First-principles data

r²SCAN gives K2BaCeF8 (I-4m2) a spacing of the two lowest CBs of 0.00 eV, a hole effective mass mp* of 11 m_0, a hole DOS mass mdh of 12 m_0, a valence-band effective DOS at 300 K of 1e+21 per cm³ and a valence-band separation Ev1 − Ev2 of 0.02 eV. r²SCAN gives KCa₂NpO₆ (potassium calcium neptunium oxide) (#146) a spacing of the two lowest CBs of 0.91 eV, a hole effective mass mp* of 4.8 m_0, a hole DOS mass mdh of 3.8 m_0, a valence-band effective DOS at 300 K of 1.9e+20 per cm³ and a valence-band separation Ev1 − Ev2 of 0.18 eV. r²SCAN gives K2Ce(NO3)6 (P21/c) a spacing of the two lowest CBs of 0.00 eV, a hole DOS mass mdh of 24 m_0, a valence-band effective DOS at 300 K of 2.9e+21 per cm³ and a valence-band separation Ev1 − Ev2 of 0.00 eV. r²SCAN gives K₂GaNpO₆ (potassium gallium neptunium oxide) (#225) a spacing of the two lowest CBs of 0.83 eV, a hole effective mass mp* of 6.7 m_0, a hole DOS mass mdh of 26 m_0, a valence-band effective DOS at 300 K of 3.4e+21 per cm³ and a valence-band separation Ev1 − Ev2 of 0.00 eV.